Within binary-encounter-Bethe (BEB) theory on Hartree-Fock orbitals with an ωB97M-V threshold, gaseous GaF3(C2H4) (name: (ethylene)trifluorogallium) (remark: not checked against measurements) is found to have an electron-impact ionization rate coefficient (Maxwellian electrons, kT = 2 eV) of 3.6e-17 m³/s, an electron-impact ionization rate coefficient (Maxwellian electrons, kT = 3 eV) of 5.1e-16 m³/s, an electron-impact ionization rate coefficient (Maxwellian electrons, kT = 5 eV) of 5.4e-15 m³/s and an electron-impact ionization rate coefficient (Maxwellian electrons, kT = 10 eV) of 4.2e-14 m³/s.
Within scalar-relativistic r2SCAN, an isolated pair of neutral Ne and Pb atoms (lowest electronic state found, the interaction energy over the bare nuclei's repulsion) (remark: not checked against measurements; lacks spin-orbit coupling, which matters here) is found to have a screening function (2.6 Å apart) of 1.1e-05 and a screening function (2.8 Å apart) of -2.27e-06.
Within ωB97M-V//ωB97X-D3(BJ), gas-phase elimination of the OAc⁻ anion from Mo(OAc)$_3$⁻ to leave Mo(OAc)$_2$ (remark: not checked against measurements) is found to have a dissociation energy at 0 K of 1.73 eV.
the intermediate in the aqueous cleavage of the Si-O bond of Si(OH)3-OH by HF (no further explicit waters, etchant at 1 mol/L, associative path; at this point: adduct) was studied in ωB97M-V/SMD//B3LYP-D4, where its Si-O Wiberg bond order (bond to the leaving group) equals 0.30, its intrinsic atomic orbital charge on the central Si equals 1.95 e, its intrinsic atomic orbital charge on the leaving O equals -0.68 e and its Si-F Wiberg bond order (new bond) equals 0.54.
Within LAK on r2SCAN geometries, an O atom (bonded to 4 Ga; 3.09 Å from the defect) at an O vacancy holding one H (charge -1; as H on metal; the missing O was bonded to 3 Ga; nearest metals Ga at 1.7 Å, Ga at 1.8 Å, Ga at 2.5 Å, Ga at 3.0 Å and Ga at 3.7 Å) in amorphous Ga2O3 (remark: such values missed their lab check; a learned potential made the glass; metals trap two of the electrons, and in HSE06 such forms are almost never as stable as charge +1) is found to have a quadrupole coupling C_Q of ¹⁷O of -3.07 MHz.
gaseous ZrCl3(Me-amd) (name: trichloro(N,N'-dimethylacetamidinato)zirconium) was studied in ωB97M-V//ωB97X-D3(BJ) (remark: not checked against measurements), where its vertical ionization energy equals 8.68 eV, its adiabatic ionization energy equals 8.23 eV, its vertical electron affinity equals 0.45 eV, its adiabatic electron affinity equals 0.88 eV and its anion vertical detachment energy equals 1.17 eV.
A C atom (in C10H14CuO4; bonded to H and 2 C, and to Mo of the surface) of the adsorbed product of the step Cu(acac)2 → Cu(acac)* + acac* on adsorbate-free Mo(110) (0.89 nm⁻² coverage) was studied in r2SCAN+rVV10 (remark: the product may have lower forms), where its bond length C-H equals 1.08 Å, its shortest bond length C-C equals 1.42 Å, its longest bond length C-C equals 1.46 Å, its bond length C-Mo (to the surface) equals 2.26 Å and its height above the adsorbate-free surface's top heavy atom equals 2.3 Å.
Within RPA@PBEsol//r2SCAN+rVV10, RuCp2 adsorbed on Si0.5Ge0.5(100)-(2×1), with one H on each dimer atom (undissociated, 0.82 molecules/nm²) (remark: not checked against measurements; one random arrangement of the alloy) is found to have an adsorption energy (negative if bound) of -0.46 eV.
Within PBEsol on HSE06 geometries, a chlorine substitutional (Cl$_{\mathrm{C}}$) in cubic diamond (carbon) (charge 0, spin 3/2, about C2v symmetry, nucleus: C with 3 C at 1.47 to 1.51 Å and 1 Cl at 1.73 Å, 3.03 Å from the atom with the most spin, mean of 2 alike) (remark: the ground state is unsure) is found to have an isotropic ¹³C hyperfine coupling a of 38.3 MHz, an axial ¹³C hyperfine coupling b (A∥ = a + 2b) of 10.7 MHz and a net spin on the atom (in its Voronoi cell) of 0.267 electrons.
A Zn atom (bonded to 4 O; 3.31 Å from the defect) at an O vacancy holding one H (charge +1; as H on metal; the missing O was bonded to 3 In and 1 Zn; nearest metals In at 1.8 Å, In at 2.5 Å, In at 2.8 Å, In at 2.9 Å and Zn at 3.0 Å) in InGaZnO$_4$ (amorphous, low density, 5.53 g/cm³) was studied in r2SCAN meta-GGA (remark: not checked against measurements; a learned potential made the glass; without the cell's charged background, about 0.2 eV higher per unit of positive charge; with the core hole its sign may differ), where its initial-state Zn 1s binding-energy shift (relative to its element's mean in the defect-free film) equals 0.39 eV and its initial-state Zn 1s binding-energy shift (relative to the same atom without the defect) equals 0.18 eV.
Mg-doped polar orthorhombic ZrO$_2$ (Pca2₁) with Mg on 3.12% of cation sites and charge-compensating vacancies on 1.56% of O sites ((001) film, +3% biaxial strain, Zr$_{31}$MgO$_{63}$ SQS cell, single domain, axis 1 = long axis, axis 3 ∥ P (fluorite reference)) was studied in DFT-LDA (remark: not checked against measurements), where its elastic constant C11 equals 233 GPa, its elastic constant C22 equals 339 GPa, its elastic constant C33 equals 322 GPa, its elastic constant C23 equals 104 GPa, its elastic constant C13 equals 74 GPa and its elastic constant C12 equals 61 GPa.
AlCl₃ on bare TiO₂ anatase (001) (molecular adsorption, coverage 0.78 nm⁻²) was studied in HSE06-D3//r2SCAN+rVV10 (remark: not checked against measurements; partly dissociated, with a bond stretched by over 18%; the real surface's reconstruction is left out; counts from the monomer, though the vapour can be largely dimers; a bond of the surface opens), where its adsorption energy (negative if bound) equals -4.83 eV.
Within RPBE//rev-vdW-DF2, the reaction Cu(acac)2* → Cu(acac)* + acac* on Al-terminated θ-CuAl2(001) precovered with 10.9 O per nm² (1.83 nm² cell, acac: acetylacetonate) (remark: the surface itself rearranges; a bond is so stretched that an adsorbate may be little more than its pieces; the layer rearranges into a higher form than its reference, and a lower one may exist; an adsorbed state may be short-lived; the layer has a lower arrangement that the search missed; counts from the reactant's rearranged layer; the top may be too high, as its layer is in a higher form than the reactant's; only an estimate, as no saddle converged; further bonds break past the saddle) is found to have a reverse activation barrier from the separately adsorbed products of 1.83 eV.
Within rev-vdW-DF2//r2SCAN+rVV10, the reaction H2O(g) → OH* + H* (dissociative adsorption) at the two atoms of one dimer (bare Ge and bare Ge) on clean Ge(001)-2×1 (2.56 nm² cell) (remark: not checked against measurements) is found to have an adsorption energy before reaction (negative if bound) of -0.48 eV and a reaction energy (from the separated reactants to the product) of -0.89 eV.
An aluminum atom occupying a zinc lattice site complexed with a nitrogen atom occupying an oxygen lattice site (Al$_{\mathrm{Zn}}$–N$_{\mathrm{O}}$) in wurtzite zinc oxide in P6$_3$mc, #186 (charge 0, atom: N with 1 Al at 1.81 Å and 3 Zn at 1.94 to 1.95 Å, part of the defect) was studied in PBEsol ΔSCF on r2SCAN geometries (remark: such values missed their lab check), where its core-level N 1s binding-energy shift (relative to N on O's site at charge -1) equals 0.63 eV.
An inhibitor layer of thiophene (bound by thiophene → C4H4S*) on clean ruthenium (0001) surface (surface cell area 1.57 nm²) was studied in RPBE//r2SCAN+rVV10 (remark: r2SCAN+rVV10 missed its lab check on layers' densities and losses), where its reaction energy per added molecule (from 0 to 0.6 per nm²) equals -2.17 eV, its reaction energy per added molecule (from 0.6 to 1.3 per nm²) equals -1.92 eV and its reaction energy per added molecule (from 1.3 to 1.9 per nm²) equals -1.83 eV.